Simulation summary

Task: estimate the ωB97M-V//r²SCAN+rVV10 result for the ligand transfer O* + BBr3 → O-BBr2* + Br*, which hands Br to a top Si atom (originally bonded to 4 O) on amorphous SiO2 with 1.4 free OH per nm² (1.45 nm² cell) (remark: not checked against measurements; one patch of a glass that a learned potential made; the site is in a strained three-membered ring; the surface is metastable, as it has a lower form).
Answer: energy of adsorption before the reaction step (negative if bound) -0.65 eV and reaction energy from the separated reactants to the product -2.01 eV